Simulation summary

formula & space group & theory & work function φ [eV] \\
\hline
intermetallic BaPb₂Bi₂(105) & No. 139 & r2SCAN+rVV10 & 3.66 \\
intermetallic Ca₂Ir₃Al₉(100) & No. 63 & r2SCAN meta-GGA & 3.82 \\